Calculated properties

Q: What does G0W0@ωB97X-D3(BJ)//ωB97X-D3(BJ) give for gaseous GeO (name: germanium monoxide)?
A: The negative of the energy of occupied level 1 relative to vacuum, counted from the highest, degenerate levels grouped is 11.1 eV, the negative of the energy of occupied level 2 relative to vacuum, counted from the highest, degenerate levels grouped is 11.3 eV and the negative of the energy of occupied level 3 relative to vacuum, counted from the highest, degenerate levels grouped is 15.6 eV.

Q: What does B3LYP-D4/C-PCM give for the first transition state in the aqueous cleavage of the Ge-Ge bond of Ge(OH)-Ge at a corner of a ten-atom cage cut from germanium and capped with H, as on a (111) face (a cluster model of germanium) by water (3 further explicit waters, in pure water, associative path; at this point: Ge-O forms and 2 H transfers)?
A: The d(Ge–Ge) for the bond to the leaving group is 2.589 Å, the magnitude of the imaginary wavenumber is 455 cm-1, the forming Ge–O bond distance is 2.167 Å and the angle between the forming bond and the leaving-group bond is 172 °.

Task: estimate the r²SCAN+rVV10 result for one triplet O2 molecule in amorphous SnO2 (at one cell's lowest site, centred 1.83 Å from the nearest atom of the undisturbed glass, closest contact O to O 2.38 Å, at rest) (remark: a learned potential made the glass; the search can miss sites where the gas takes an electron or reacts).
Answer: harmonic vibrational frequency of the guest's highest mode with the glass atoms frozen 1560 cm-1, ω$_{harm}$ of the guest (2nd highest mode, fixed host) 290 cm-1, guest harm. vib. freq. (3rd highest, glass fixed) 270 cm-1, harmonic wavenumber ν̃ of the 4th highest guest mode in a rigid glass matrix 240 cm-1, harmonic wavenumber ν̃ of the 5th highest guest mode in a rigid glass matrix 220 cm-1 and harmonic wavenumber ν̃ of the 6th highest guest mode in a rigid glass matrix 140 cm-1

Q: What does r²SCAN+rVV10 give for the reaction Al(N2H4)* + N2H4(g) → Al(N2H4)2* at a top Al atom (originally bonded to 5 F) on α-AlF$_{3}$(01-12), 5c site (1.92 nm² cell) (remark: not checked against measurements; a state may be metastable)?
A: The ligand uptake energy (negative = exothermic) is -0.95 eV.

Task: estimate the LC-ωPBE-D3(BJ)/SMD//B3LYP-D4 result for the cleavage of the Al–O bond by aqueous HF$_{2}$⁻ in the Al(OH)F(H$_{2}$O)-OAl(OH)$_{2}$(H$_{2}$O) cluster model of Al$_{2}$O$_{3}$ (3 further explicit waters, etchant at 1 mol/L, a path on which the metal first binds the new group) (remark: this method missed its lab check; includes the metal's uptake of water; the metal may hold too few waters; forms with a further bridge, which can be much lower, were left out).
Answer: ΔG$_{PC}$ relative to isolated reactants (T = 25 °C) -67.4 kJ/mol

Task: estimate the r²SCAN molecular dynamics result for the recoil ejection of H from the surface of Ge(100)-(2×1), with one OH and one H on each dimer, and every OH on the same side of the row (kick along the outward normal to the H atom, which has 1 H-Ge bond to the surface and lies 0.66 Å below the highest atom, 1.28 nm² cell at 0 K, one trajectory after a recoil of 3.303 eV).
Answer: force pulling the H atom back toward the surface at 2.27 fs 2.66 eV/Å, force pulling the H atom back toward the surface at 5.27 fs 2.16 eV/Å, force pulling the H atom back toward the surface at 9.77 fs 0.70 eV/Å and force pulling the H atom back toward the surface at 16.11 fs 0.29 eV/Å

Task: estimate the r²SCAN+rVV10 result for the reaction Al(OiPr)* + F* + iPrOH(g) → Al(OiPr)2* + HF(g) at a top Al atom (originally bonded to 3 F and 3 O) on fluorinated α-Al$_{2}$O$_{3}$ (0001) surface with an F coverage of 10.2 nm⁻² (in a rebuilt form of the surface, 1.37 nm² cell) (remark: not checked against measurements; the surface has many rebuilt forms, and lower ones may exist).
Answer: ligand uptake energy (negative = exothermic) -0.47 eV

Q: What does DFT (r2SCAN) give for chlorine on the carbon sublattice at a threading edge dislocation with b = 1/3⟨11-20⟩ in hexagonal C1 Si1 (P6$_{3}$mc, #186) (4H polytype, Burgers vector 1/3⟨11-20⟩, line along [0001], glide plane (1-100), lowest core structure found, one defect per 10.1 Å of line)?
A: The d$_{min}$(Cl–X) in bulk, X = any neighboring atom, charge state +3 is 2.29 Å and the Löwdin atomic charge on Cl in the bulk (q = +3) is 0.14 e.

Task: estimate the HSE06-D3//r²SCAN+rVV10 result for InMe3 adsorbed on bare anatase TiO2(001) (coverage 0.78 per nm², intact) (remark: not checked against measurements; partly dissociated, with a bond stretched by over 18%; the real surface's reconstruction is left out; the surface is metastable, as it has a lower form; at best metastable, as a reacted form is lower in r2SCAN+rVV10; a bond of the surface opens).
Answer: ΔE$_{ads}$ (negative means binding) -2.09 eV

Q: What does rev-vdW-DF2 give for NiCp2 adsorbed on Ni/Si-terminated NiSi(111) precovered with 5.2 Cl per nm² (1.54 nm² cell) (remark: the layer rearranges into a higher form than its reference, and a lower one may exist; the search may have missed a lower arrangement of the layer)?
A: The net charge of the adsorbed species by Bader analysis is -0.70 e, the change in surface work function after adsorption is -0.79 eV and the ω$_{max}$ of the adsorbate (harmonic) is 3158 cm-1.

Task: estimate the DFT (r2SCAN) result for the V_Hf–B complex in cubic C1 Hf1 (Fm-3m, #225) (B next to 4 C, host C displaced off the lattice sites).
Answer: nearest B–C separation 1.64 Å, B–vacancy distance (vacancy on the nearest ideal Hf site) 0.83 Å and distance from B to the nearest C vacancy 2.9 Å

Task: estimate the LAK on r²SCAN geometries result for an O atom (bonded to 1 In, 1 Ga and 1 Zn; 3.45 Å from the defect) at an O vacancy (charge +2; the missing O was bonded to 2 Ga and 1 Zn; nearest metals Zn at 2.2 Å, In at 2.5 Å, Ga at 2.7 Å, Ga at 3.0 Å and Zn at 3.2 Å) in non-crystalline In–Ga–Zn oxide with [In]:[Ga]:[Zn] = 2:3:1 (remark: such values missed their lab check; a learned potential made the glass).
Answer: ¹⁷O QCC (C_Q) -2.32 MHz

Task: estimate the hybrid DFT (HSE06) result for the W$_{Hf}$-V$_{Hf}$ complex in monoclinic HfO$_{2}$ (P2$_{1}$/c, #14) (net spin 0 μB at charge -2 and 1 μB at charge -3) (remark: such barriers missed their lab check, and real ones can be far lower).
Answer: classical e⁻ capture barrier (CCD curve crossing, q$_{initial}$ = -2) 0.21 eV and Marcus barrier height for electron trapping at the defect with charge -2 0.16 eV

Task: estimate the CCSD(T)//ωB97X-D3(BJ) result for the gas-phase dissociative electron attachment e⁻ + MoCpH(CO) → MoCp(CO) + H⁻ (remark: not checked against measurements; some of this molecule's thresholds have a large triples correction; a ground state's spin is unsure).
Answer: thermochemical threshold E$_{th}$(0 K) 2.06 eV

Task: estimate the r²SCAN+rVV10 result for atomic N adsorbed on GaN(0001), with H on three in four of the top Ga atoms (coverage 0.95 per nm²) (remark: not checked against measurements; the slab has an unscreened polarization field; at best metastable, as a reacted form is lower in r2SCAN+rVV10; a bond of the surface opens).
Answer: ΔE$_{ads}$ (negative means binding) -1.43 eV and binding energy relative to ½ N$_{2}$ (negative = more stable than ½ N$_{2}$) 3.37 eV

Task: estimate the DFT (PBEsol) result for the band of the rock of NH2 bonded to Hf (one mode per cell) at the reacting site before the step N-H* + N-Hf(NH2)3* → (N)2Hf(NH2)2* + NH3 (earlier: HfCl4 binds at N-H and loses Cl as HCl, then NH3 replaces the grafted group's Cl with NH2, releasing HCl (three times)) on (0001) surface of β-Si$_{3}$N$_{4}$ bearing 6.0 NH$_{2}$ and 6.0 NH per square nanometer (1.5 nm² cell) (remark: such values missed their lab check in r2SCAN+rVV10; less sure, as it couples to atoms that were held).
Answer: harmonic wavenumber 615 cm-1